DFT results

Si2H6* → 2 SiH3* on O-precovered Mo(110) (10.7 O/nm²), 1.12 nm² cell by harmonic transition-state theory on r2SCAN+rVV10//rev-vdW-DF2 (remark: the same calculation in rev-vdW-DF2 missed its lab check on clean surfaces' barriers; the layer has a lower arrangement that the search missed; the layer rearranges into a higher form than its reference, and a lower one may exist) → base-10 logarithm of the reaction probability per incident gas molecule at 300 °C, if not blocked by the layer -0.1
the reaction RuCp2* → Ru(cyclo[CCHCHCHCH])(Cp)* + H* on Ru(0001) precovered with 5.0 O per nm², 1.59 nm² cell by harmonic transition-state theory on rev-vdW-DF2 (remark: this method missed its lab check on clean surfaces' barriers; any barrier to entering the layer is left out; may be too fast, as any rise to the separated fragments isn't counted) → base-10 logarithm of the reaction probability per incident gas molecule at 300 °C, if not blocked by the layer 0.0